Simulation summary

## Nd$_{3}$Ni$_{13}$B$_{2}$ in P6/mmm
HSE06 results
heat of formation: -0.3 eV atom⁻¹

## In$_{2}$BP$_{3}$O$_{12}$ in P6$_{3}$/m, at the r2SCAN geometry
r2SCAN0 results
calculated band gap E$_{g}$: 7.2 eV